Calculated properties

| Compound | System | Theory | Remark | Result |
|---|---|---|---|---|
| reaction Ni(CH2CHCH2)(Cp)* → Ni(Cp)* + CH2CHCH2* on Ni/Si-terminated NiSi(111) precovered with 7.8 Ni per nm² | supercell area of 1.16 nm² | r2SCAN+rVV10//rev-vdW-DF2 | the same calculation in rev-vdW-DF2 missed its lab check on clean surfaces' barriers; an adsorbed state may be short-lived; the barrier may be far too high, as the top wasn't joined to the reactant; a lower path, on which other bonds change too, may exist; no saddle, as the path falls straight to the products | energy of the proposed path's top above the adsorbed reactant 0.49 eV |
| the reaction Al(CH3)2Cl* → Al(CH3)2* + Cl* on Al-terminated Al3Ti(110) precovered with 3.6 CH3CH(CH3)O per nm² | 1.4 nm² cell | r2SCAN+rVV10//rev-vdW-DF2 | the same calculation in rev-vdW-DF2 missed its lab check on clean surfaces' barriers; the layer rearranges into a higher form than its reference, and a lower one may exist; an adsorbed state may be short-lived; the saddle has no imaginary mode on a rigid slab | activation barrier from the adsorbed reactant 0.54 eV |